With PBEsol on HSE06 geometries, we obtain for Zn_{Si}-Pt_{Si} in diamond cubic Si (charge -1, spin 1/2, about Cs symmetry, nucleus: Si with 4 Si at 2.35 to 2.36 Å, 3.92 Å from the atom with the most spin, mean of 2 alike) (remark: sensitive to the k-mesh; rough, as it's sensitive to the k-mesh; the isotropic part lacks core polarization) a Fermi-contact hyperfine coupling a for silicon-29 of -5.02 MHz and a ²⁹Si anisotropic HFCC A_aniso (A∥ = A_iso + 2A_aniso) of -1.43 MHz.

With DD-PBE0 on HSE06 geometries, we obtain for P on Si's site next to a vacancy of Si in 3C-SiC (F-43m) (3C polytype, charge -1, spin 1, about Cs symmetry, nucleus: Si with 4 C at 1.83 to 1.91 Å, 3.66 Å from the atom with the most spin, mean of 2 alike) (remark: the isotropic part lacks core polarization) a Fermi-contact hyperfine coupling a for silicon-29 of 9.86 MHz and a ²⁹Si anisotropic HFCC A_aniso (A∥ = A_iso + 2A_aniso) of -0.44 MHz.

Calculations on Na_{i}-S_{O} in α-quartz O2Si (P3221, No. 154) (charge 0, spin 1/2, about C1 symmetry, nucleus: Si with 4 O at 1.59 to 1.62 Å, 3.14 Å from the atom with the most spin) with HSE06 (remark: the isotropic part lacks core polarization) yield a Fermi-contact hyperfine coupling a for silicon-29 of -45.3 MHz and a ²⁹Si anisotropic HFCC A_aniso (A∥ = A_iso + 2A_aniso) of -2.78 MHz.

With DD-PBE0 on HSE06 geometries, we obtain for the point defect Cd_{Si} in zinc blende GeSi (an ordered alloy, charge 0, spin 1, about C3v symmetry, nucleus: Si with 4 Ge at 2.40 Å, 5.96 Å from the atom with the most spin, mean of 6 alike) (remark: the ground state is unsure; probably depends on the cell's size; the isotropic part lacks core polarization) a Fermi-contact hyperfine coupling a for silicon-29 of -2.53 MHz and a ²⁹Si anisotropic HFCC A_aniso (A∥ = A_iso + 2A_aniso) of -1.25 MHz.

With PBEsol on HSE06 geometries, we obtain for the point defect Os_{Si} in β-N4Si3 (charge -1, spin 1/2, about Cs symmetry, nucleus: Si with 4 N at 1.67 to 1.78 Å, 2.71 Å from the atom with the most spin) (remark: the isotropic part lacks core polarization) a Fermi-contact hyperfine coupling a for silicon-29 of -3.90 MHz and a ²⁹Si anisotropic HFCC A_aniso (A∥ = A_iso + 2A_aniso) of -1.50 MHz.